pristine W(110) compared with an amorphous Si3N4 surface carrying 4.3 NH2 and 4.3 NH groups per nm², initial uptake of Mo(CO)6 after the inhibitor benzaldehyde (100 Pa; a full layer wherever it stays), precursor pressure of 10 Pa; transition-state theory on r2SCAN+rVV10 (no better than guessing on published processes) (remark: this method missed its lab check on sticking probabilities; first steps on ideal surfaces, not a film's selectivity; one patch of a glass that a learned potential made; the slab has a lower form; this approach missed its lab check on selectivity; uptake on W(110) is rough); log10 of the uptake rate on W(110) over that on Si3N4 (150 °C): 3.7; log10 of the uptake rate on W(110) over that on Si3N4 (250 °C): 2.6; log10 of the uptake rate on W(110) over that on Si3N4 (350 °C): 1.8
fluorinated wz-ZnO(10-10), 11.9 F nm⁻², reaction Zn(NMe2)* + F* → Zn vacancy + ZnF(NMe2)(g) at a top Zn atom (originally bonded to 4 F and 1 O), cell area 1.34 nm²; r2SCAN+rVV10 (remark: not checked against measurements; the surface is metastable, as it has a lower form); desorption energy of the etch product: 3.39 eV
CH3CH2CH2 adsorbate on the Al/Co-terminated CoAl(110) facet; RPBE//rev-vdW-DF2 (remark: the same calculation in rev-vdW-DF2 missed its lab check); formation energy (against CH4(g) and H2(g)): 2.51 eV
CaTiO3 (perovskite, 8 f.u. cell, 6 La in place of Ca, 6 Al in place of Ti), single SQS, relaxed to zero stress; GGA-PBEsol (remark: not checked against measurements); energy relative to 0.25 perovskite CaTiO3 + 0.75 perovskite LaAlO3: 53.7 meV per formula unit
the gas-phase dissociative ionization e⁻ + MoCl5(NHMe) → MoCl5⁺ + NHMe + 2 e⁻; r2SCAN-D4//ωB97X-D3(BJ) (remark: not checked against measurements); thermochemical threshold energy at 0 K: 10.48 eV
zinc-blende InP in F-43m, interstitial O, neutral; HSE06 (partly with r2SCAN force constants) + T-matrix and Boltzmann transport (remark: the same calculation in r2SCAN missed its lab check; rough, as an atom is too loosely held to be harmonic); lattice thermal conductivity at 300 K (1e17 defects/cm³): 71.4 W/(m K); lattice thermal conductivity at 300 K (1e18 defects/cm³): 68.4 W/(m K); lattice thermal conductivity at 300 K (1e19 defects/cm³): 53.1 W/(m K); lattice thermal conductivity at 300 K (1e20 defects/cm³): 26.4 W/(m K); lattice thermal conductivity at 300 K (1e21 defects/cm³): 11.0 W/(m K)
gas-phase dissociative ionization e⁻ + Hf(NH2)(NMe2)3 → Hf(NMe2)3⁺ + NH2 + 2 e⁻; PBE0-D3(BJ)//ωB97X-D3(BJ) (remark: not checked against measurements); thermochemical threshold energy at 0 K: 9.71 eV
bare (110) face of molybdenum, reaction MoCl5 → MoCl4* + Cl* at a full inhibitor layer of benzenethiol (bound by PhSH → C6H5* + S* + ½ H2; 2.0 per nm²), less one molecule per cell,, lateral cell area 1.54 nm², under 10 Pa of gas; transition-state theory on r2SCAN+rVV10 (remark: not checked against measurements; from a constrained structure, not a true saddle; other bonds change too; with estimated vibrations); log10 of the reverse rate constant in s⁻¹ (400 °C): 10.5